Simulation summary

Crystal & Symmetry & Case & Functional & Remark & Result \\
\hline
hydrogen-terminated germanium (111) surface with a single hydrogen atom on every outermost germanium atom & - & ordered monolayer of the alkyne C10H18 (Ge-H* + R-C≡CH → Ge-CH=CHR*, R = octyl), packing density 3.61 molecules/nm², 1 per supercell & r2SCAN+rVV10 on rev-vdW-DF2 geometries & not checked against measurements & reaction energy per molecule (from the uncoated surface and the gas, negative if favourable) -2.60 eV \\
Ir & #225 & off-center F_Ir paired with off-center O_Ir, 108-atom supercell, d(F–O) = 2.28 Å, site separation 2.72 Å, no common host neighbours, F coordinated by 2 Ir, O by 3 Ir & r2SCAN meta-GGA & - & change in the relaxation volume on pairing 1.2 Å³; largest displacement of a host atom 0.14 Å; Bader charge of F -0.60 e; shortest F-Ir distance 2.05 Å; displacement of F off the lattice site 1.19 Å; Bader charge of O -0.78 e \\
zircon (ZrSiO4) & - & Va_Si defect, M_tot = 0 μ_B at q = -2, M_tot = 1 μ_B at q = -3, metastable state at q = -2 & HSE06 hybrid DFT & one charge is never the lowest (negative U); a lower electronic state was found; the carrier changes its orbital on the way; one vibration describes it poorly; such barriers missed their lab check, and real ones can be far lower & Marcus capture barrier (electron capture at charge -2) 0.05 eV; classical capture barrier from the configuration-coordinate curves (hole capture at charge -3) 0.03 eV; Marcus capture barrier (hole capture at charge -3) 0.13 eV \\
bilayer of GaSe-type GaInS2 (S-Ga-In-S from the bottom) on GaSe in AbbA CbbC stacking & - & stacking order: bottom → top, anions: uppercase, in-plane lattices: strained to match & optB86b-vdW & not checked against measurements & electrostatic potential step (vacuum above minus below) -360.0 mV; interlayer shear mode of rigid layers 15.5 cm-1; interlayer breathing mode of rigid layers 25.5 cm-1 \\
Ga3AlP4 & #215 & Br_P defect, atomically ordered alloy & HSE06 hybrid DFT & a further charge may be stable & highest stable charge 2 e; lowest stable charge 0.00 e \\
alpha-Al2O3 & R-3c & Ge on Al's site next to La on Al's site, charge +2, spin 1/2, about C1 symmetry, nucleus: O with 3 Al at 1.87 to 1.94 Å, 1 O at 2.09 Å and 1 La at 2.21 Å, 2.09 Å from the atom with the most spin & r2SCAN on HSE06 geometries & - & quadrupole coupling eQVzz/h of ¹⁷O -4.71 MHz; net spin on the atom (in its Voronoi cell) 0.337 electrons \\
AlSb & #216 & Pt_Al defect & DD-RSH-CAM & - & distance from the Pt atom to its nearest neighbour, Sb (charge -3) 2.55 Å; displacement of the Pt atom from the lattice site (charge -3) 0.02 Å \\
non-crystalline In-Zn oxide of metal composition In:Zn = 5:1 & - & In atom (bonded to 5 O; 2.69 Å from the defect) at interstitial H (charge -1; as a hydroxyl; nearest metals Zn at 2.3 Å, Zn at 2.6 Å, In at 2.7 Å, In at 2.7 Å and In at 3.0 Å) & HSE06 on r2SCAN geometries & such values missed their lab check, which had only other elements; a learned potential made the glass; it may ionize in a larger cell; metals trap two of the electrons, and in HSE06 such forms are almost never as stable as charge +1; includes a lasting rearrangement of the glass & quadrupole coupling C_Q of ¹¹⁵In 278 MHz \\
HfZrO4 & Pc & La on Zr's site next to Y on Zr's site, an ordered alloy, in its lowest form at each charge & DD-r2SCAN & the pair may not be bound; not checked against measurements & lowest principal value of the elastic dipole (positive if it expands the crystal) (charge -2, Fermi level at the valence band top) 21.4 eV; middle principal value of the elastic dipole (positive if it expands the crystal) (charge -2, Fermi level at the valence band top) 33.6 eV; highest principal value of the elastic dipole (positive if it expands the crystal) (charge -2, Fermi level at the valence band top) 36.8 eV \\
Si2N2O/Si(001) interface & - & Si atom (bonded to 1 H at 1.47 Å, 1 O at 1.66 Å and 2 N at 1.70 to 1.71 Å; 2.1 Å from the defect's centre; 3.5 Å into the amorphous Si2N2O from the interface) at an N vacancy (charge 0; spin moment 1 μB; 2.7 Å into the amorphous Si2N2O from the interface) in a stack & r2SCAN ΔSCF on HSE06 geometries & atoms' shifts narrowly missed their lab check; one small model of the interface; the mean of any spin-split line; atoms move off their sites; the frozen core made Si's shifts 12% too large in test molecules; includes this model's interface dipole & core-level Si 2p binding-energy shift (relative to the mean line inside the Si without the defect) 2.55 eV \\
amorphous In-Ga-Zn oxide (In:Ga:Zn = 3:1:1) & - & O atom (bonded to 2 In and 1 Zn; 1.93 Å from the defect) at an O vacancy holding two H (charge +2; as one H on metal and a hydroxyl; the missing O was bonded to 2 In and 1 Ga; nearest metals Ga at 1.7 Å, In at 2.3 Å, In at 2.9 Å, In at 3.3 Å and Zn at 3.4 Å) & HSE06 on r2SCAN geometries & such values missed their lab check; a learned potential made the glass; includes a lasting rearrangement of the glass & quadrupole coupling C_Q of ¹⁷O -5.08 MHz \\
a free-standing (001) film of 6 cation layers cut from tetragonal (P42/nmc) ZrO2 & - & indexed on a 3.6 × 3.6 × 5.2 Å cell, with 2 × (O replaced by 2 F) on each face per 26 Å² cell & one-shot HSE06 on r2SCAN+rVV10 orbitals and geometries & not checked against measurements; the bare film is only metastable; it may have no barrier to the lower form; only metastable & energy change from the bare film (per O replaced by 2 F, taking up HF and giving off H2O, negative if favorable) -1.700 eV; change in ionisation energy from the bare film (from the bulk band edge, mean of both faces) 0.60 eV \\